Compound & Space group & Theory & Atomic volume [Å3/atom] \\
\hline
KPd4Se2F4 & P-42m & r2SCAN meta-GGA & 18.7 \\
orthorhombic PaMnGe & Pnma, no. 62 & r2SCAN meta-GGA & 19.0 \\